With DFT-r2SCAN, we obtain for one additional O atom incorporated in an amorphous TiB2 matrix (mean of the model structures) (remark: not checked against measurements; the glass itself settled at a site, which makes this unsure; a most stable site has a host atom moved to another place, and a lower one may have been missed; a learned potential made the glass) a zero-point correction to the solution energy at the most stable site (from triplet O2 gas) of 0.05 eV. With DFT-r2SCAN, we obtain for one additional He atom incorporated in an amorphous Ti35Al15N50 matrix (mean of the model structures) (remark: not checked against measurements; the glass itself settled at a site, which makes this unsure; a most stable site has a host atom moved to another place, and a lower one may have been missed; a learned potential made the glass) a zero-point correction to the solution energy at the most stable site (from He gas) of 0.07 eV.